Calculated properties

Q: What does PBE give for YNbO4 in I-4m2?
A: The hole effective mass mh* harmonically averaged over directions is 2.829 m₀.